Compound & Space group & System & Theory & Remark & Electron affinity [eV] \\
\hline
BiSb2GaSe6 & Cm & sheet, layer count 2 & rVV10 & doubtful & 5.12 \\
(010)-oriented In3AsS3 surface & Cm & 8.1 Å slab & LDA & - & 4.74 \\
ZnAlAsSe & R3m & (11-20) surface, 6.0 Å film & HSE12s & - & 4.32 \\
(010)-oriented Ge9C surface & Cm & 7.7 Å slab & HSE03 & - & 4.48 \\
GaSBr & Pmn21 & sheet, layer count 3 & SCAN & - & 4.25 \\
(110)-oriented chalcopyrite CdSiSb2 surface & - & 9.0 Å slab & SCAN & - & 4.44 \\
Ba4GeBr4 & C2/m & (010) surface, 9.5 Å film & GGA-PBEsol & - & 1.99 \\
BiSeBr & - & neutral Bi vacancy in a sheet, 36-atom cell & r²SCAN & doubtful & 6.52 \\
GaBNP & C2/m & sheet, 1-layer slab & LDA & - & 4.33 \\
SnPO3F & P21/c & sheet, layer count 2 & HSE06 & - & 2.41 \\
Ga2Te5 & Cmc21 & sheet, layer count 2 & HSE12s & doubtful & 3.95 \\
(010)-oriented LuBiO4 surface & C2/c & 16.4 Å slab & r2SCAN+D4 & - & 6.30 \\
Ga4NP2As & P3m1 & (11-20) surface, 3.7 Å film & LDA & - & 3.54 \\
(100)-oriented Ag2InGaTe4 surface & I-42m & 15.7 Å slab & WC & - & 3.92 \\
(100)-oriented LiCl2 surface & P-1 & 17.5 Å slab & WC & - & 4.32 \\
(001)-oriented CrSbSe surface & P213 & 6.3 Å slab & r²SCAN & - & 4.87 \\
2H-CuAlO2 & P63/mmc & (10-10) surface, 4.9 Å film & BEEF-vdW & - & 3.58 \\
Mn2NiO8 & P-3 & sheet, 1-layer slab & HSE06 & - & 6.78 \\
(11-20)-oriented ordered AlP0.2Sb0.8 surface & R3m & 4.3 Å slab & r²SCAN & - & 3.66 \\
(11-20)-oriented In2GaPSb2 surface & P3m1 & 8.7 Å slab & WC & - & 3.78 \\
tetragonal CsAuBr3 perovskite & I4/mmm & (100) surface, 3.8 Å film & WC & - & 5.20 \\
CsCdAs & - & (100) film, film thickness ~9 Å, plane indexed on the ordered lattice, Sb replacing the outermost As atoms & r²SCAN & - & 2.28 \\
(010)-oriented SnTaNbO6 surface & Cm & 3.8 Å slab & r²SCAN & - & 3.33 \\
Hg3ZnS4 & - & (010) film, about 8 Å thick (on the ordered crystal's own axes) & BEEF-vdW & - & 4.87 \\
(100)-oriented NaAg4Cl5 surface & I4/mmm & 7.7 Å slab & GGA-PBEsol & - & 4.16 \\
(10-11)-oriented MgAgCl3 surface & R-3 & 10.7 Å slab & GGA-PBEsol & - & 3.73 \\
CrSeI & Pmmn & sheet, layer count 3 & r²SCAN & - & 5.42 \\
(010)-oriented ordered Mg0.5Zn0.5O surface & Pmc21 & 16.8 Å slab & HSE06@PBE & - & 3.10 \\
(100)-oriented ordered MgS0.5Se0.5 surface & Pmmn & 7.5 Å slab & GGA-PBEsol & - & 3.67 \\
Ca2HgBr6 & C2/m & sheet, 3 layers & LDA & - & 5.43 \\
BaInTaO5 & - & (110) film, film thickness ~11 Å, plane indexed on the ordered lattice, Ra replacing the outermost Ba atoms & r²SCAN & - & 2.24 \\
Li2CdSiS4 & I-4 & (100) surface, 14.0 Å film & GGA-PBEsol & - & 2.99 \\